DFT results

trigonal Pt₂SnSe₃ (P3̄m1)
functional: r2SCAN
absorption cross section per unit volume of a small sphere in water from 400 to 700 nm: 16 μm²/μm³
absorption cross section per unit volume of a small sphere in water from 700 to 1350 nm: 7.2 μm²/μm³

Sr2Ag4In3Al (P-4m2)
functional: r2SCAN
first-neighbor distance r(Ag–Al): 2.75 angstrom
first-neighbor distance r(Ag–In): 2.75 angstrom
first-neighbor distance r(Sr–Ag): 3.50 angstrom

Sc3NiPt2In3 (P-62m)
functional: r2SCAN
plasma frequency ω_p: 3.89 eV
Fermi velocity v_F (rms): 3.74 ×10⁵ m/s
interconnect figure of merit ρλ: 13.9 ×10⁻¹⁶ Ω m²
smallest intraband plasma frequency: 3.03 eV
largest principal plasma frequency: 5.20 eV
ρλ product along the best axis: 8.31 ×10⁻¹⁶ Ω m²

cubic Ba₄CrTa₃O₁₂ (Im3̄m)
functional: r2SCAN+U
m(Cr): 2.30 μ_B
m(Ta): -0.23 μ_B

Pd7AlGe2 (I4/mmm)
functional: r2SCAN
interband contribution to ε_2 at 3 eV: 10
interband contribution to ε_2 at 5 eV: 5.5

MgPdRh2O6 (Cmmm)
functional: HSE06
largest magnitude of the magnetisation integrated over one Rh-centred atomic sphere: 0.48 μ_B
largest magnitude of the magnetisation integrated over one Pd-centred atomic sphere: 0.19 μ_B
largest magnitude of the magnetisation integrated over one O-centred atomic sphere: 0.11 μ_B

monoclinic VWSi₄ (C2/m)
functional: r2SCAN
bandgap calculated with spin–orbit coupling (SOC): 0.00 eV

FeNi4Pt3 (C2/m)
functional: r2SCAN
first-neighbor distance r(Fe–Ni): 2.52 angstrom
first-neighbor distance r(Ni–Pt): 2.58 angstrom

orthorhombic Na₂ZnSe₂ (Ibam)
functional: r2SCAN shifted to the HSE06 gap
refractive index along the a axis at 589 nm: 2.29
index of refraction along b at a wavelength of 589 nm: 2.26
refractive index at 589 nm for light polarized along c: 2.37

rhombohedral TlHg₂UI₆ (R3̄)
functional: r2SCAN+U
hole eff. mass (ab plane): 4.2 mₑ
c-axis hole effective mass: 6.0 mₑ

double perovskite Sr₂TmRuO₆
functional: r2SCAN
b-axis electron effective mass: 0.60 mₑ
electron m* (∥ a): 0.71 mₑ

rhombohedral AgPb₂IrO₆ (R3)
functional: r2SCAN
plasma frequency ω_p: 0.66 eV
Fermi velocity v_F (rms): 1.23 ×10⁵ m/s
interconnect figure of merit ρλ: 157 ×10⁻¹⁶ Ω m²
smallest intraband plasma frequency: 0.54 eV
largest principal plasma frequency: 0.71 eV
ρλ product along the best axis: 138 ×10⁻¹⁶ Ω m²